First-principles data

initially clean Mo(100) with 7.6 F atoms added per nm², recoil ejection of MoF from the surface, MoF incl. shared ligands, outward surface-normal recoil of 7.767 eV (one trajectory), 8 Mo-Mo and 1 F-Mo surface bonds, Mo 1.60 Å below the top atom, 0.79 nm² cell, 0 K; r2SCAN molecular dynamics; sum of the sphere-projected local magnetic moments on the MoF at 15.51 fs 0.00 μ_B; sum of the sphere-projected local magnetic moments on the MoF at 32.62 fs 2.79 μ_B; sum of the sphere-projected local magnetic moments on the MoF at 51.42 fs 3.32 μ_B; sum of the sphere-projected local magnetic moments on the MoF at 73.06 fs 3.62 μ_B; sum of the sphere-projected local magnetic moments on the MoF at 102.48 fs 3.74 μ_B; sum of the sphere-projected local magnetic moments on the MoF at 134.8 fs 3.86 μ_B